Calculations on gamma-TaNO with DFT (r2SCAN) yield a minimum pair distance r_min around Ta sites of 1.913 Å.